Formula  Space group  Functional  Result
Ag6GeO4(SeO4)  I41/amd  r2SCAN  density 6.70 g/cm³; energy above competing phases -9 meV/atom; cohesive energy 3.55 eV/atom
tetragonal Ni5Si2  P4/mmm, no. 123  r2SCAN  volume 11.1 Å³/atom
orthorhombic Sc2SeS2  Immm, no. 71  r2SCAN+rVV10  density 3.44 g/cm³; energy above competing phases 16 meV/atom; cohesive energy 5.58 eV/atom
monoclinic SnSc2Te4  C2/m, no. 12  r2SCAN+rVV10  shear modulus 21 GPa; Young's modulus 54 GPa